Computed values

* wurtzite GaN [P63mc], F on N's site next to a vacancy of Ga, charge 0, spin 1/2, about C1 symmetry, nucleus: Ga with 4 N at 1.93 to 1.95 Å, 1.93 Å from the atom with the most spin: PBEsol on HSE06 geometries ⁶⁹Ga quadrupolar coupling constant C_Q 6.77 MHz, spin-up minus spin-down electron count in the atom's Voronoi cell 0.001 electrons
* β-Ga2O3 [C2/m], vacancy of Ga next to a vacancy of O, charge 0, spin 1/2, on the Ga site with 4 O at a mean 1.84 Å and the O site with 3 Ga at a mean 1.91 Å, about Cs symmetry, nucleus: Ga with 6 O at 1.91 to 2.14 Å, 1.98 Å from the atom with the most spin, mean of 2 alike: HSE ⁶⁹Ga quadrupolar coupling constant C_Q 14.3 MHz, quadrupolar asymmetry parameter η_Q 0.05, spin-up minus spin-down electron count in the atom's Voronoi cell -0.007 electrons, atomic s spin population ρ_s (PAW sphere) -0.005 electrons, p-orbital spin population in the atom's PAW sphere -0.008 electrons, atomic d spin population ρ_d (PAW sphere) 0.001 electrons
* InGaZnO4 [P2/m], Sb on Ga's site, Ga and Zn ordered in rows, charge +1, spin 1/2, about Cs symmetry, nucleus: Ga with 5 O at 1.85 to 2.24 Å, 3.43 Å from the atom with the most spin, mean of 2 alike: r²SCAN on HSE06 geometries (remark: this charge is never the stable one; the sign means little, as η is near 1) ⁶⁹Ga quadrupolar coupling constant C_Q -14.3 MHz